The (010) surface of CuNiSbS3 (P212121) (11.1 Å film) was studied in HSE06, where its calculated E<sub>gap</sub> equals 1.2 eV.
Within PBEsol, V<sub>C</sub><sup>0</sup> (next to 1 Hf, 3 Nb and 2 W) in HfNb<sub>4</sub>WC<sub>4</sub> (P-1) (30 atoms per supercell) is found to have an electronic density of states near the Fermi level (within about 0.4 eV) of 0.406 states/eV per atom.
Ba<sub>K</sub> in KTlCl<sub>2</sub> (R3m) (sublattice concentration 1/7) was studied in PBEsol, where its a-axis length equals 4.372 angstrom, its c-axis lattice parameter equals 23.04 angstrom, its average bond length at the dopant site (6 nearest neighbors) equals 3.044 angstrom and its lattice volume change on a per-atom basis equals 2.461 %.
TiV (P4/nmm) was studied in MACE-MPA-0 (machine-learned potential) (remark: without LO-TO splitting), where its top zone-centre optical mode equals 247 cm-1.
A neutral As vacancy in B2PAs (Cm) (under +1.2% of biaxial strain in the (10-10) plane ({211} on the underlying cubic axes), 36-atom cell) was studied in LDA, where its net spin magnetization integrated over the cell equals 0.943 Bohr magnetons and its highest spin moment of any atom equals 0.303 Bohr magnetons.
Ca4GeTe3Se2 (P1) was studied in PBEsol (remark: doubtful), where its average electron effective mass equals 0.41 mₑ.
Within OFR2, CoCu4Al5 (C2/m) is found to have an electronic density of states near the Fermi level (within about 0.2 eV) of 0.334 states/eV per atom.
Within HISS, the (010) surface of MgSc<sub>5</sub>N<sub>6</sub> (C2/m) (4.7 Å thick layer) is found to have a calculated E<sub>gap</sub> of 0.0 eV.
Within PBEsol+DMFT, the (100) surface of MnFeAl<sub>2</sub> (I-4m2) (7.2 Å thick layer) is found to have a largest long-lived d-shell local moment in the paramagnetic state of 3.487 Bohr magnetons and a maximum equal-time d-shell moment of 3.628 Bohr magnetons.
ordered Cd<sub>0.25</sub>Zn<sub>0.75</sub>Te (Pmm2) was studied in SCAN, where its calculated E<sub>gap</sub> equals 1.3 eV.
Within PBEsol, Nb<sub>4</sub>B<sub>7</sub>C (P-6m2) is found to have a bulk modulus of 288 GPa.
Within PBEsol, CoNiAl<sub>6</sub> (P-6m2) is found to have an electronic density of states near the Fermi level (within about 0.4 eV) of 0.344 states/eV per atom.